PtVO4 [Cmmm], temperature: 300; HSE06 (remark: without scattering by spins); lattice thermal conductivity in its best direction at 300 K by the Boltzmann equation in HSE06 77.17 W/(m K); mean lattice thermal conductivity with one isotope of each element at 300 K by the Boltzmann equation in HSE06 48.38 W/(m K); lattice thermal conductivity along a at 300 K by the Boltzmann equation in HSE06 35.21 W/(m K); lattice thermal conductivity along b at 300 K by the Boltzmann equation in HSE06 31.83 W/(m K); lattice thermal conductivity along c at 300 K by the Boltzmann equation in HSE06 77.17 W/(m K)
Y4Ni3Al16(001) surface [P4/mmm], spin-restricted; r²SCAN; surface energy 1.1 J/m2
Rh13Pt3 [Amm2]; r²SCAN; volume 14 Å³/atom
LaBiMn4O12 [P-31m]; r2SCAN+U; largest atomic moment 2.55 μB; magnetisation 0.00 T; lead of parallel spins over the best other order -7 meV per magnetic atom
SrTm2O4 [Pnma]; r²SCAN; formation energy -3.7 eV/atom
ytterbium(II) bromide (YbBr2) [Pnnm]; r²SCAN; bulk modulus 23 GPa
Ca3PN [Pm-3m]; Kwant, on bands from HSE06 with spin-orbit coupling; peak forward tunnelling current -5.4 log₁₀ of A/cm²; tunnelling resistance at zero bias 3.4 log₁₀ of Ω cm²; tunnelling current at a reverse bias of 0.3 V -1.7 log₁₀ of A/cm²
Ca2Ru3Ir2B4 [Fmmm]; Meep, on r2SCAN; wire-grid extinction ratio at 365 nm 24.8 dB; wire-grid transmittance at 365 nm 66 %
In3SbS6 [P2_1/m]; r2SCAN+rVV10; volume 24 Å³/atom
Ti3Al2O [P4_132]; isotropic Eliashberg theory in r2SCAN; superconducting temperature by isotropic Eliashberg theory in r2SCAN, with any correction for spin-orbit coupling 0.0 K
Cu2Ga2Te3Se [C2]; r2SCAN+rVV10; lattice thermal conductivity in its best direction at 300 K by the Boltzmann equation in r2SCAN 10.37 W/(m K)
stannite Cu2HgGeTe4 [I-42m], temperature: 300, mass of: Hg, mass: 65.4; Boltzmann equation in r2SCAN+rVV10, with Hg's mass set to 65.4 (remark: without scattering by electrons); mean lattice thermal conductivity at 300 K by the Boltzmann equation in r2SCAN, with one element's mass changed 4.40 W/(m K); lattice thermal conductivity in its best direction at 300 K by the Boltzmann equation in r2SCAN, with one element's mass changed 4.79 W/(m K); lattice thermal conductivity in its worst direction at 300 K by the Boltzmann equation in r2SCAN, with one element's mass changed 3.64 W/(m K); ratio of the best direction's lattice thermal conductivity to the worst's at 300 K by the Boltzmann equation in r2SCAN, with one element's mass changed 1.32; mean lattice thermal conductivity with one isotope of each element at 300 K by the Boltzmann equation in r2SCAN, with one element's mass changed 4.45 W/(m K); lattice thermal conductivity along a at 300 K by the Boltzmann equation in r2SCAN, with one element's mass changed 4.79 W/(m K)
Mg2AgAlPo4 [I-42m]; r²SCAN; density 5.98 g/cm³; energy above competing phases 17 meV/atom; cohesive energy 2.80 eV/atom
Ag2HgSnSe2S2 [C2]; HSE06; highest vibration at Γ, without the longitudinal shift, in HSE06 333 cm⁻¹; strength of the strongest infrared line in HSE06 347 km/mol per formula unit; strength per volume of all the infrared lines in HSE06 8.44 km/mol per Å³; share of the strongest infrared line in the strength of all, in HSE06 19 %
YFeSbO6 [C2]; r²SCAN; theoretical band gap 0.9 eV
GaTiOF5 [P1]; r²SCAN; bulk modulus 29 GPa
AgSbSe [Pmn21]; r²SCAN; formation energy -0.1 eV/atom
ordered WTe0.5S1.5 [P3m1]; vdW-DF-cx; net magnetic moment 0.0 μB/atom
Ca2MnAs2 [Ibam]; r2SCAN+rVV10; formation energy -1.2 eV/atom
Sn2IF3 [C222_1]; HSE06; least vertical distance from the electrons' band to the next, near its edge, in HSE06, up to 5 eV 0.08 eV
AgMg2GaS4 [Pmn2_1], temperature: 300; r2SCAN+rVV10; lattice thermal conductivity along c at 300 K by the Boltzmann equation in r2SCAN 2.73 W/(m K)
LiAg2In4 [P4/mmm]; r²SCAN; net magnetic moment 0.0 μB/atom
double perovskite Ca2NiWO6; r2SCAN+U; shear modulus 79 GPa; Young's modulus 204 GPa
Mg2NF [I4_1/amd]; r2SCAN+rVV10; lattice thermal conductivity along a at 300 K by the Boltzmann equation in r2SCAN 16.69 W/(m K); lattice thermal conductivity along b at 300 K by the Boltzmann equation in r2SCAN 16.69 W/(m K); lattice thermal conductivity along c at 300 K by the Boltzmann equation in r2SCAN 10.63 W/(m K); free path beyond which half of the heat is carried at 300 K by the Boltzmann equation in r2SCAN 64.7 nm; mean lattice thermal conductivity with one isotope of each element at 300 K by the Boltzmann equation in r2SCAN 14.98 W/(m K); share of the heat-carrying phonons' scattering that is by four-phonon collisions at 300 K by the Boltzmann equation in r2SCAN 17.9 %